Relaxed structures from a DFT study of the reaction C2H5* + H* → C2H6(g) (recombinative desorption) at an adatom and the nearest rest atom (N-C2H5 and Al-H) on otherwise H-covered AlN(0001)-2×2 with N adatoms

They can include metastable forms and reference structures, such as a clean host or a free molecule. Learned potentials proposed many of the starting structures, and made any amorphous part.

A slab (Al48B3F9H13N51), relaxed in r2SCAN+rVV10 with the first 45 atoms held:
124
Lattice="10.7519 0 0 -5.3759 9.3114 0 0 0 27.5" pbc="T T F"
F 3.006 1.156 6
F 8.248 2.026 6
F -0.502 3.026 6
F -2.37 4.259 6
F 2.872 5.129 6
F 4.874 6.13 6
F 3.006 7.363 6
F -2.504 8.233 6
F -0.502 9.234 6
B 3.584 0 6.457
B -1.792 3.104 6.457
B 3.584 6.208 6.457
H 8.96 0 6.987
H 0.896 1.552 6.987
H 6.272 1.552 6.987
H 3.584 3.104 6.987
H 0.896 4.656 6.987
H 6.272 4.656 6.987
H -1.792 6.208 6.987
H -4.48 7.76 6.987
H 0.896 7.76 6.987
N 3.584 0 7.997
N 8.96 0 7.997
N 0.896 1.552 7.997
N 6.272 1.552 7.997
N -1.792 3.104 7.997
N 3.584 3.104 7.997
N 0.896 4.656 7.997
N 6.272 4.656 7.997
N -1.792 6.208 7.997
N 3.584 6.208 7.997
N -4.48 7.76 7.997
N 0.896 7.76 7.997
Al 1.792 0 8.585
Al 7.168 0 8.585
Al -0.896 1.552 8.585
Al 4.48 1.552 8.585
Al 1.792 3.104 8.585
Al 7.168 3.104 8.585
Al -0.896 4.656 8.585
Al 4.48 4.656 8.585
Al -3.584 6.208 8.585
Al 1.792 6.208 8.585
Al -0.896 7.76 8.585
Al 4.48 7.76 8.585
N 7.171 0.007 10.463
N 9.856 1.545 10.487
N 4.485 1.56 10.459
N 1.793 3.106 10.479
N 7.164 3.097 10.47
N -0.893 4.664 10.459
N 4.477 4.651 10.468
N -3.579 6.214 10.463
N 1.789 6.202 10.468
N -0.9 7.753 10.47
N 4.482 7.764 10.46
N -3.59 9.308 10.487
Al 3.599 0.013 11.079
Al 0.895 1.55 11.092
Al 6.257 1.554 11.104
Al -1.789 3.123 11.079
Al 3.602 3.095 11.099
Al 0.879 4.667 11.099
Al 6.27 4.654 11.063
Al -1.783 6.196 11.104
Al 3.589 6.217 11.09
Al 0.896 7.757 11.063
Al 6.252 7.753 11.099
Al 3.588 9.291 11.099
N 6.275 4.658 12.909
N 0.897 7.764 12.909
N 3.609 0.025 12.974
N 0.895 1.549 12.985
N 6.244 1.553 12.988
N -1.783 3.138 12.974
N 3.611 3.089 12.981
N 0.869 4.671 12.981
N -1.777 6.184 12.988
N 3.596 6.229 12.981
N 6.24 7.745 12.986
N 3.587 9.276 12.986
Al 9.808 1.553 13.502
Al 1.818 3.148 13.514
Al 7.155 3.12 13.54
Al 7.165 6.185 13.546
Al -0.875 7.757 13.54
Al -3.559 9.27 13.501
Al 1.774 9.298 13.546
Al 4.503 4.666 13.563
Al 1.79 6.232 13.563
Al 4.481 1.561 13.739
Al -0.888 4.661 13.739
Al 4.47 7.743 13.743
N 1.788 0.004 15.375
N -0.89 1.55 15.376
N 1.778 3.079 15.36
N 7.158 3.13 15.377
N 4.552 4.662 15.39
N 7.161 6.181 15.381
N 1.762 6.274 15.39
N -0.868 7.763 15.377
N 1.773 9.292 15.381
Al 0.895 1.55 15.506
N 4.478 1.551 15.829
N -0.896 4.654 15.829
N 4.486 7.77 15.837
Al 6.29 4.656 16.026
Al 0.887 7.775 16.026
Al 6.455 1.557 16.144
Al -1.879 6.369 16.144
Al 8.853 0.14 16.154
Al 8.858 2.967 16.157
Al 3.477 3.33 16.229
Al 1.145 4.676 16.229
Al 3.453 5.98 16.239
Al -4.305 7.736 16.154
Al -1.859 9.154 16.156
N 8.091 1.555 17.332
N 2.676 4.634 17.309
N -2.699 7.784 17.332
H 6.406 4.653 17.647
H 0.827 7.874 17.647
H 8.047 1.556 18.344
H -2.676 7.747 18.344
